Calculated properties

1. 180° wall with an (100) wall plane in the polar o-phase (Pca2_1) of Hf0.75Ce0.25O2, with the tetragonal pattern kept and the polar layers shifted by half a cell, cations ordered with one Ce in each 12-atom cell: HSE06 on r²SCAN+rVV10 geometries (remark: not checked against measurements; the cell's two walls may interact) domain wall formation energy (DWE) 233.2 mJ/m², domain-wall migration barrier for a one-step shift of the whole wall, with O staying in its cation tetrahedron 22.6 mJ/m²
2. 180° wall with an (010) wall plane in the polar o-phase (Pca2_1) of Hf0.75Zr0.25O2, with the tetragonal pattern kept and the polar layers shifted by half a cell, cations ordered with one Zr in each 12-atom cell: r²SCAN+rVV10 (remark: not checked against measurements; the cell's two walls differ) domain wall formation energy (DWE) 373.1 mJ/m², domain-wall migration barrier for a one-step shift of the whole wall, with O staying in its cation tetrahedron 96.3 mJ/m², 0 K critical field Ec for uniform domain wall translation without oxygen leaving its cation tetrahedron 4.5 MV/cm
3. (11-20) 180° domain wall in R3c LiNb0.136Ta0.864O3, the Y wall, one random arrangement of 220 sites: r²SCAN+rVV10 (remark: not checked against measurements) domain wall formation energy (DWE) 91 mJ/m², mean areal energy barrier for flat-wall motion over one step 28 mJ/m²
4. 180° polarization domain wall on (11-20) in wurtzite-structure CuI, armchair IDB, ε11 = ε22 = -3% (3 = polar axis): HSE06 on r²SCAN+rVV10 geometries (remark: not checked against measurements; a lower form on the path isn't counted) domain wall formation energy (DWE) 70.9 mJ/m²
5. 180° wall with an (010) wall plane in the polar o-phase (Pca2_1) of HfO2, with the tetragonal pattern reversed and the polar layers shifted by half a cell, at +2% biaxial strain across the polar axis: HSE06 on r²SCAN+rVV10 geometries (remark: not checked against measurements) domain wall formation energy (DWE) 317.2 mJ/m²
6. 180° wall with an (010) wall plane in the polar o-phase (Pca2_1) of Hf0.944Si0.056O2, wall type with unswitched tetragonal distortion and zero relative shift of the polar layers, one random distribution of the cations, 216 sites in the model: PBEsol on r²SCAN+rVV10 geometries (remark: not checked against measurements; the walls aren't all flat; a lower form on the path isn't counted) domain wall formation energy (DWE) 153 mJ/m², mean barrier for the wall to move one step, held flat (with oxygen staying in its cation tetrahedron) 69 mJ/m²
7. 180° polarization domain wall on (31-40) in wurtzite-structure ZnO, IDB*-type boundary kinked every 3½ cells, advancing by displacement of its kinks: r²SCAN+rVV10 (remark: not checked against measurements) domain wall formation energy (DWE) 204.5 mJ/m², energy barrier for domain-wall motion by one step, per unit area 65.0 mJ/m², electric field that suppresses the barrier to collective motion of the entire domain wall at 0 K 17 MV/cm, ΔP across the domain wall 170.3 μC/cm²
8. (110) 180° domain wall in tetragonal KNbO3, -2% biaxial strain, ⊥ Ps: r2SCAN (remark: not checked against measurements) domain wall formation energy (DWE) 35.4 mJ/m², ΔP across the domain wall 115.3 μC/cm²
9. 180° wall with an (010) wall plane in the polar o-phase (Pca2_1) of Hf0.929Si0.071O2, tetragonal pattern in antiphase across the wall, in-register polar layers, local Pbca (space group 61) arrangement, 168-site random-alloy model, one configuration only: HSE06 on r²SCAN+rVV10 geometries (remark: not checked against measurements) domain wall formation energy (DWE) 39 mJ/m²
10. 180° polarization domain wall on (10-10) in wurtzite-structure Al0.750Y0.250N, inversion domain boundary of zigzag IDB* type, one randomly generated alloy arrangement with 216 sites: LDA on r²SCAN+rVV10 geometries (remark: not checked against measurements) domain wall formation energy (DWE) 114 mJ/m², mean areal energy barrier for flat-wall motion over one step 391 mJ/m²
11. 180° polarization domain wall on (11-20) in wurtzite-structure GaN, armchair IDB, ε11 = ε22 = +5% (3 = polar axis): r²SCAN+rVV10 (remark: not checked against measurements) domain wall formation energy (DWE) 288.7 mJ/m², energy barrier for domain-wall motion by one step, per unit area 226.1 mJ/m², electric field that suppresses the barrier to collective motion of the entire domain wall at 0 K 20 MV/cm, ΔP across the domain wall 234.5 μC/cm²
12. 180° polarization domain wall on (21-30) in wurtzite-structure InN, IDB* structure, kink-kink separation 2.5 cells, kink-mediated wall motion using the existing kinks, ε_biax = -4% (⊥ polar axis): LDA on r²SCAN+rVV10 geometries (remark: not checked against measurements; one structure has almost no gap) domain wall formation energy (DWE) 319.8 mJ/m², energy barrier for domain-wall motion by one step, per unit area 225.4 mJ/m²
13. the 180° domain wall on (10-10) in wurtzite AlN, the zigzag inversion boundary IDB*: HSE06 on r²SCAN+rVV10 geometries (remark: not checked against measurements) domain wall formation energy (DWE) 247.9 mJ/m², energy barrier for domain-wall motion by one step, per unit area 529.2 mJ/m²
14. 180° polarization domain wall on (11-20) in wurtzite-structure Al0.792B0.208N, armchair inversion domain wall, one random 240-site supercell: LDA on r²SCAN+rVV10 geometries (remark: not checked against measurements; a lower form on the path isn't counted) domain wall formation energy (DWE) 375 mJ/m²
15. (011) boundary between two Pca21 ZrO2 domains whose polarizations differ by 90° and meet head to tail, a twin that exchanges b and c, by the operation (-a,c,b): r2SCAN (remark: not checked against measurements) domain wall formation energy (DWE) 524.2 mJ/m², domain-wall migration barrier for a one-step shift of the whole wall, with O staying in its cation tetrahedron 95.5 mJ/m², polarisation change across the wall, with oxygen remaining in its cation tetrahedron 73.1 μC/cm²
16. 180° polarization domain wall on (31-40) in wurtzite-structure SiC, IDB* structure, kink-kink separation 3.5 cells, kink-mediated wall motion using the existing kinks, ε_biax = +2% (⊥ polar axis): PBEsol (remark: not checked against measurements) domain wall formation energy (DWE) 471.5 mJ/m², energy barrier for domain-wall motion by one step, per unit area 236.7 mJ/m², ΔP across the domain wall 365.3 μC/cm²